DFT results

crystal, space group, theory, tuned short-range Fock exchange fraction α [%], quadratic spread of the Wannier function used to tune the functional [Å²]
ilmenite-type SnZnO3, "R-3, #148", an optimally tuned hybrid (PBE-based), 24.3, 0.98
BiSc3Nb4(PO4)8(SO4)4, P1, an optimally tuned hybrid (PBE-based), 34.0, 0.88
Cu2MgIn2S5, Cm, an optimally tuned hybrid (PBE-based), 24.8, 3.66